Crystal	System	Theory	Remark	Result
crystalline Ti3ZrC4 in contact with a-ZrO2, with 4.5 interfacial O atoms per nm²	-	r2SCAN	a learned potential made the glass; this method failed its lab check	gate electrode EWF 3.546 eV
CoZn13 on SiGe(110)	-	r²SCAN with HSE06 band edges	this method failed its lab check	electron injection barrier 0.78 eV; hole injection barrier 0.25 eV
substitutional Te on the Si site at the C49-TiSi2(021)/Si(110) interface	1.19×10¹⁴ per cm²	HSE06	the contact is strongly strained; an idealized interface; the same calculation in r2SCAN failed its lab check	ΔE vs. main interface site (Si site, Si interior) 2.67 eV; E_rel (substitutional, Si atomic layer 3, main interface site = 0) 1.42 eV; energy on the substitutional site in the first atomic layer of Si relative to the main interface site 0.00 eV; E_bulk − E_interface for a substitutional dopant on the Si site of C49-TiSi2, with E_interface taken at the main interface site 2.02 eV
film of magnesium tungstate (110) on scandium fluoride (110)	-	r²SCAN+rVV10	-	work per unit area to separate the interface into two free surfaces 1.23 J/m2; closest atomic contact across the interface 1.91 Å; interface dipole potential -0.67 eV